a shorted capacitor of polar (Pca21) Hf0.5Zr0.5O2 (111) between Pt(111) electrodes, 6 cation planes thick, ordered alloy, fcc Pt strained to fit the film, abrupt single-domain model, polarization counted from cubic fluorite, with W in place of all the outermost cations and 1 O added for each outermost cation at its top interface, polarized toward the top interface; RPBE on r2SCAN+rVV10 geometries (remark: not checked against measurements; an electrode reconstructed; the film became distorted at an interface; an electrode reconstructed in the reference capacitor); shift of the top interface's electron barrier from the stoichiometric interface's: -0.49 eV
short-circuited Mo(110)/Pca2_1-HfO2(001)/Mo(110) heterostructure, 8 cation planes thick, bcc Mo strained to fit the film, abrupt single-domain model, polarization counted from cubic fluorite, with 1 O added for each outermost cation at its top interface, polarized away from the top interface; r2SCAN+rVV10 (remark: not checked against measurements); shift of the top interface's electron barrier from the stoichiometric interface's: 0.39 eV
short-circuited Pt/BaTiO3/Pt heterostructure (tetragonal P4mm film, all layers (001)-oriented), N = 17 cation planes, TiO2-terminated, fcc Pt with the film's in-plane lattice constant, sharp-interface single-domain model, Hf on all terminal cation sites of the top interface, P oriented from the bottom interface toward the top; PBEsol on r2SCAN+rVV10 geometries (remark: not checked against measurements; a band edge may be pinned at the Fermi level; carriers spilled into the film in r2SCAN+rVV10, so barriers and fields reflect a pinned band edge, not the interface in the reference capacitor); shift of the top interface's electron barrier from the stoichiometric interface's: 0.71 eV
shorted MIM capacitor with a wurtzite Al0.67Sc0.33N(0001) dielectric and Mo(110) electrodes, 8 cation planes thick, ordered alloy with zigzag chains of the rarer cation, bcc Mo strained to fit the film, abrupt single-domain model, with 1/3 N removed for each outermost cation at its top interface, polarized away from the top interface; PBEsol on r2SCAN+rVV10 geometries (remark: not checked against measurements); shift of the top interface's electron barrier from the stoichiometric interface's: -0.20 eV